{"compound": "Ti2AgCu3", "space_group": "P3m1, No. 156", "method": "DFT (r2SCAN)", "formation energy from the elements [eV/atom]": 0.1}
{"compound": "PtNi2", "space_group": "Immm, No. 71", "method": "DFT (PBEsol)", "formation energy from the elements [eV/atom]": -0.1}
{"compound": "MoFeAs8", "space_group": "P-31c, No. 163", "method": "DFT (PBE)", "formation energy from the elements [eV/atom]": -0.1}
{"compound": "Ag3Bi2AsS6", "space_group": "P-3m1, No. 164", "method": "DFT (PBE)", "formation energy from the elements [eV/atom]": -0.1}
{"compound": "ZnGeH6", "space_group": "Imma, No. 74", "method": "DFT (PBE)", "formation energy from the elements [eV/atom]": 0.3}
{"compound": "ZrTiNb2N4", "space_group": "R3m, No. 160", "method": "DFT (PBEsol)", "formation energy from the elements [eV/atom]": -1.6}
{"compound": "VSiC2", "space_group": "P63mc, No. 186", "method": "DFT (PBEsol)", "formation energy from the elements [eV/atom]": 0.1}
{"compound": "Pd5PbGa", "space_group": "R3m, No. 160", "method": "DFT (PBE)", "formation energy from the elements [eV/atom]": -0.3}
{"compound": "Ge3C", "space_group": "P63mc, No. 186", "method": "DFT (r2SCAN)", "formation energy from the elements [eV/atom]": 0.6}
{"compound": "TiHf2S6", "space_group": "P-3m1, No. 164", "method": "PET-MAD-S 1.6 (machine-learned potential)", "remark": "doubtful: it includes the strain energy of another functional's geometry", "formation energy from the elements [eV/atom]": -1.7}
{"compound": "ordered HgS0.5Se0.5", "space_group": "P3m1, No. 156", "method": "DFT (r2SCAN)", "remark": "doubtful", "formation energy from the elements [eV/atom]": -0.2}
{"compound": "Hg3PAs", "space_group": "P-6m2, No. 187", "method": "DFT (PBEsol)", "formation energy from the elements [eV/atom]": 0.2}
{"compound": "W2MoN3", "space_group": "P-6m2, No. 187", "method": "DFT (PBE)", "formation energy from the elements [eV/atom]": -0.4}
{"compound": "Ca2TiMnBi4", "space_group": "P-4m2, No. 115", "method": "DFT (PBEsol)", "remark": "doubtful", "formation energy from the elements [eV/atom]": -0.4}
{"compound": "rutile WO2", "method": "rSCAN", "remark": "doubtful: it includes the strain energy of another functional's geometry", "formation energy from the elements [eV/atom]": -2.0, "experiment": "WO2 (P21/c): formation enthalpy = -570 kJ/mol (298 K)"}
{"compound": "GeHf3O8", "space_group": "Amm2", "method": "revPBE", "remark": "doubtful: it includes the strain energy of another functional's geometry", "formation energy from the elements [eV/atom]": -2.8}
{"compound": "LaScTa2O8", "space_group": "Cm, No. 8", "method": "DFT (LDA)", "remark": "doubtful: it includes the strain energy of another functional's geometry", "formation energy from the elements [eV/atom]": -3.5}
{"compound": "PtCr2O4", "space_group": "Imma, No. 74", "method": "PBE+U", "formation energy from the elements [eV/atom]": -1.5}
{"compound": "TiO2", "space_group": "Pnma, No. 62", "method": "DFT (PBE)", "formation energy from the elements [eV/atom]": -3.1, "experiment": "TiO2 (phase not stated): formation enthalpy = -939.7 kJ/mol (298.15 K)"}
{"compound": "Li3Fe3NbO8", "space_group": "R-3m, No. 166", "method": "DFT (r2SCAN)", "remark": "doubtful: it includes the strain energy of another functional's geometry", "formation energy from the elements [eV/atom]": -2.0}
{"compound": "EuAu2Al2", "space_group": "P4/nmm", "method": "PBE+U", "formation energy from the elements [eV/atom]": -0.7}
{"compound": "CoAuCu", "space_group": "P3m1, No. 156", "method": "DFT (r2SCAN)", "remark": "doubtful: it includes the strain energy of another functional's geometry", "formation energy from the elements [eV/atom]": 0.2}
{"compound": "Mn6RuPd", "space_group": "P-6m2", "method": "DFT (LDA)", "remark": "doubtful: it includes the strain energy of another functional's geometry", "formation energy from the elements [eV/atom]": 0.0}
{"compound": "K2CuFeH6", "space_group": "P4/mmm", "method": "DFT (PBE)", "formation energy from the elements [eV/atom]": 0.0}